[DFT-r2SCAN] δ-NOTa: bulk modulus = 222 GPa
[DFT-HSE06] rhombohedral Ag3AsCs3P (space group R3m, no. 160): bulk modulus = 20 GPa